First-principles data

According to DFT (r2SCAN), Au4 Hg1 P10 [R3m] has a shortest P–P distance of 2.18 angstrom, a closest Au–P contact distance of 2.39 angstrom and a closest Hg–P contact distance of 2.63 angstrom.

According to r²SCAN+U, F8 K1 Mo1 Sn2 [P-1] has a closest Mo–F contact distance of 2.06 angstrom, a closest Sn–F contact distance of 2.06 angstrom and a closest K–F contact distance of 2.66 angstrom.

At the DFT (r2SCAN) level, Ga1 Rh2 Sc4 Zn1 [R-3m] shows a closest Sc–Zn contact distance of 2.82 angstrom, a closest Sc–Rh contact distance of 2.83 angstrom and a closest Sc–Ga contact distance of 2.84 angstrom.

According to r²SCAN+rVV10, H10 N3 O2 P1 S1 [P-1] has a closest N–H contact distance of 1.02 angstrom, a closest P–O contact distance of 1.53 angstrom and a closest P–S contact distance of 2.03 angstrom.

At the DFT (r2SCAN) level, Na3P4 [R-3c] shows a shortest P–P distance of 2.19 angstrom and a closest Na–P contact distance of 2.88 angstrom.

According to DFT (r2SCAN), Ni1 Ru3 Sc2 [R-3m] has a closest Ni–Ru contact distance of 2.54 angstrom and a closest Sc–Ru contact distance of 2.97 angstrom.

According to r²SCAN+U, BiCrBO5 [C2/c] has a closest B–O contact distance of 1.49 angstrom, a closest Cr–O contact distance of 1.78 angstrom and a closest Bi–O contact distance of 2.30 angstrom.

According to DFT (r2SCAN), As4 Ca1 Co4 La1 [P4/mmm] has a closest Co–As contact distance of 2.32 angstrom, a closest Ca–As contact distance of 3.16 angstrom and a closest La–As contact distance of 3.23 angstrom.